| Formula | Space group | Theory | Result |
|---|---|---|---|
| PbReO4Cl | Pmn21 | DFT (r2SCAN) | powder SHG coefficient 1.76 pm/V; maximum SHG coefficient d for parallel pump and harmonic polarizations 2.88 pm/V; Miller's rule coefficient Δ 0.059 pm/V |
| CaAl$_2$SiO$_6$ | C2 | DFT (r2SCAN) | powder SHG coefficient 0.27 pm/V; maximum SHG coefficient d for parallel pump and harmonic polarizations 0.49 pm/V; Miller's rule coefficient Δ 0.034 pm/V |
| La$_3$Y$_5$O$_{12}$ | P1 | DFT (r2SCAN) | powder SHG coefficient 0.38 pm/V; maximum SHG coefficient d for parallel pump and harmonic polarizations 0.67 pm/V; Miller's rule coefficient Δ 0.016 pm/V |
| Ga$_7$AlP$_8$ | F$\bar{4}$3m | DFT (r2SCAN) | powder SHG coefficient 32.5 pm/V; maximum SHG coefficient d for parallel pump and harmonic polarizations 44.4 pm/V; refractive index (RI) 3.018; Miller's rule coefficient Δ 0.061 pm/V |